Calculated properties

Crystal; Symmetry; System; Method; Remark; Result
surface-bound C2H6 on aluminum-terminated Ni2Al3(10-11); -; -; optB88-vdW//rev-vdW-DF2; the same calculation in rev-vdW-DF2 missed its lab check; "adsorption energy E_ads (negative = bound) -0.27 eV; energy of formation from CH4(g) and H2(g) 0.44 eV"
single Pt adatom on clean TiC(100); -; unreacted with the surface; DFT-PBEsol; "the same calculation in r2SCAN+rVV10 missed its lab check; the program warned about an electronic state"; binding energy relative to the free atom (positive = bound) 5.13 eV
silicon; -; Au_Si-Bi_Si, charge +1, spin 3/2, about C3v symmetry, nucleus: Si with 4 Si at 2.35 to 2.36 Å, 5.69 Å from the atom with the most spin, mean of 3 alike; DFT-HSE06; the ground state is unsure; "spin density integrated over the atom's Voronoi cell 0.040 electrons; site-projected net spin of s character (PAW sphere) 0.003 electrons; Np↑ − Np↓ in the atom's PAW sphere 0.017 electrons; atomic d spin population ρd (PAW sphere) 0.001 electrons"
alpha-Al2O3; R-3c; C on Al's site next to Zr on Al's site, charge +1, spin 1/2, about C3 symmetry, nucleus: O with 4 Al at 1.84 to 2.00 Å, 3.86 Å from the atom with the most spin, mean of 3 alike; r²SCAN on HSE06 geometries; this charge is never the stable one; "¹⁷O quadrupolar coupling constant CQ 2.54 MHz; spin density integrated over the atom's Voronoi cell 0.005 electrons"
α-cristobalite-type SiO2(101) with a surface chlorine concentration of 4.9 × 10¹⁸ atoms m⁻²; -; "surface Si atom (bonded to 3 O, and to C of the adsorbate; 2.3 Å below the adsorbate-free surface's top heavy atom) beside reacted GaMe3 (split into C2H6ClGa (with Cl from the slab, with no bond to the surface) and CH3 (on Si)), coverage 0.61 per nm²"; r²SCAN ΔSCF on r²SCAN+rVV10 geometries; "its lab check passed, but had no case like this; other products may be lower"; "EB(Si 2p3/2) (adsorbate-free surface E_vac = 0, calibrated to one experimental line) 108.17 eV; Si 2p3/2 binding energy shift relative to the substrate peak -0.87 eV; initial-state contribution to the substrate-referenced silicon 2p3/2 binding-energy shift -0.79 eV; final-state (screening) contribution to the Si 2p3/2 binding energy shift from the substrate line -0.08 eV"
gaseous ZrCl(OH); -; name: chloro(hydroxo)zirconium; G0W0@ωB97X-D3(BJ)//ωB97X-D3(BJ); "not checked against measurements; a ground state's spin is unsure"; "binding energy of occupied level 7 counted down from the HOMO, degenerate levels counted once 23.8 eV; binding energy of occupied level 8 counted down from the HOMO, degenerate levels counted once 30.1 eV; binding energy of occupied level 9 counted down from the HOMO, degenerate levels counted once 36.5 eV; binding energy of occupied level 10 counted down from the HOMO, degenerate levels counted once 37.6 eV"
bare Ni(111) substrate; -; ordered monolayer of the carboxylic acid C13H10O2 (R-COOH → RCOO* + ½ H2, R = biphenyl-4-yl); BEEF-vdW on rev-vdW-DF2 geometries; this kind of calculation missed its lab check; surface coverage that minimizes the energy per molecule (out of 3.21, 3.85 and 4.81) 3.85 molecules/nm²
amorphous In-Ga-Zn-O (In:Ga:Zn = 3:1:1); -; O atom (bonded to 2 In and 1 Ga at 1.85 to 2.19 Å), defect-free, quenched sample 5; LAK on r²SCAN geometries; "such values missed their lab check; a learned potential made the glass"; ¹⁷O QCC (C_Q) 4.77 MHz
the reaction N2H4* → NH2NH* + H* on Ir(211) precovered with 1.6 acac per nm²; -; 1.82 nm² cell, acac: acetylacetonate; harmonic transition-state theory on optB88-vdW//rev-vdW-DF2; "the same calculation in rev-vdW-DF2 missed its lab check on clean surfaces' barriers; the layer has a lower arrangement that the search missed; the layer rearranges into a lower form than its reference; the search may have missed a lower arrangement of the layer; any barrier to entering the layer is left out"; log10 of the reactive sticking coefficient at 300 °C, neglecting site blocking by the layer 0.0
FE-phase HfO2 (Pca21) with [Sr] = 6.25% of cation sites, compensating [V_O] = 3.12% of O sites and the dopants filling consecutive cation c-planes one by one; -; stress-free, Hf30Sr2O62 cell, uniform polarization reversal with oxygen crossing the cation planes, through Pbcm; r²SCAN+rVV10; "this method missed its lab check; real films switch at far lower fields"; "intrinsic switching field from the maximum slope of the energy path, forward 19.2 MV/cm; theoretical intrinsic coercivity from the steepest slope of the polarization-reversal path, backward 19.2 MV/cm"
antipolar orthorhombic Pbca ZrO2 with cation fractions of 6.25% lanthanum and 3.12% tungsten; -; stress-free, one quasi-random Zr29La2WO64 cell; DFT (LDA); not checked against measurements; ΔE vs. Pca2_1 -15.0 meV per formula unit
a-Ga2O3; -; O atom (neighbours Ga at 1.86 Å (which has 4 O), Ga at 1.88 Å (5 O), Ga at 1.95 Å (5 O)), defect-free, quenched sample 6; HSE06 ΔSCF on r²SCAN geometries; "not checked against measurements; a learned potential made the glass"; O 1s XPS binding energy shift vs. the mean over O atoms in the defect-free film 0.30 eV